HSE06 on r2SCAN geometries predicts that an O atom (bonded to 2 Ga and 1 Zn; 2.70 Å from the defect) at interstitial H (charge -1; as a hydroxyl; nearest metals Zn at 2.4 Å, Ga at 2.4 Å, Ga at 2.4 Å, Ga at 2.5 Å and Ga at 2.7 Å) in amorphous In-Ga-Zn oxide (In:Ga:Zn = 1:4:1) (remark: such values missed their lab check; a learned potential made the glass; metals trap two of the electrons, and in HSE06 such forms are almost never as stable as charge +1; includes a lasting rearrangement of the glass) has a C_Q(¹⁷O) of 5.56 MHz.
LAK on r2SCAN geometries gives an O atom (bonded to 2 Ga and 1 Zn at 1.83 to 2.01 Å) in a-GaZnO (Ga:Zn = 1:1) (undefected host, quenched structure no. 4) (remark: such values missed their lab check; a learned potential made the glass) a C_Q(¹⁷O) of 3.55 MHz.
LAK on r2SCAN geometries predicts that an O atom (bonded to 3 In and 1 Ga; 3.71 Å from the defect) at interstitial H (charge -1; as a hydroxyl; nearest metals Zn at 2.4 Å, Zn at 2.6 Å, Ga at 2.7 Å, In at 2.7 Å and In at 3.0 Å) in amorphous In-Ga-Zn oxide (In:Ga:Zn = 3:2:1) (remark: such values missed their lab check; a learned potential made the glass; metals trap two of the electrons, and in HSE06 such forms are almost never as stable as charge +1; includes a lasting rearrangement of the glass) has a C_Q(¹⁷O) of 2.00 MHz.
LAK on r2SCAN geometries predicts that an O atom (bonded to 3 Ga; 3.04 Å from the defect) at interstitial H (charge -1; as a hydroxyl; nearest metals Ga at 2.2 Å, In at 2.6 Å, Ga at 2.8 Å, Ga at 2.8 Å and Ga at 3.1 Å) in a-InGaO (In:Ga = 1:5) (remark: such values missed their lab check; a learned potential made the glass; metals trap two of the electrons, and in HSE06 such forms are almost never as stable as charge +1; includes a lasting rearrangement of the glass) has a C_Q(¹⁷O) of 4.29 MHz.
LAK on r2SCAN geometries predicts that an O atom (bonded to 1 Ga and 3 Zn at 1.92 to 2.16 Å) in amorphous Ga-Zn oxide (Ga:Zn = 2:1) (defect-free, quenched sample 4) (remark: such values missed their lab check; a learned potential made the glass; the sign means little, as η is near 1) has a C_Q(¹⁷O) of -1.41 MHz.
HSE06 on r2SCAN geometries predicts that an O atom (bonded to 1 In and 2 Zn; 3.03 Å from the defect) at an O vacancy holding two H (charge 0; as two H on metals; the missing O was bonded to 2 In and 1 Zn; nearest metals Zn at 2.0 Å, In at 2.1 Å, Zn at 2.9 Å, In at 3.1 Å and Zn at 3.4 Å) in amorphous In-Ga-Zn oxide (In:Ga:Zn = 2:1:2) (remark: such values missed their lab check; a learned potential made the glass; includes a lasting rearrangement of the glass) has a C_Q(¹⁷O) of 5.61 MHz.
LAK on r2SCAN geometries predicts that an O atom (bonded to 2 In and 1 Ga; 3.34 Å from the defect) at an O vacancy with one H 3.4 Å away (charge -1; as H on metal; the missing O was bonded to 3 In and 1 Ga; the metals nearest to the vacant site are Ga at 1.5 Å, Zn at 1.9 Å, Ga at 2.2 Å, Zn at 3.2 Å and Ga at 3.3 Å) in amorphous InGaZnO4 (a-InGaZnO4) (remark: such values missed their lab check; a learned potential made the glass; metals trap two of the electrons, and in HSE06 such forms are almost never as stable as charge +1) has a C_Q(¹⁷O) of 4.95 MHz.
r2SCAN with semicore states gives an O atom (bonded to 3 In at 2.03 to 2.16 Å) in amorphous In-Zn oxide (In:Zn = 5:1) (defect-free, quenched sample 7) (remark: such values missed their lab check; a learned potential made the glass) a C_Q(¹⁷O) of 5.17 MHz.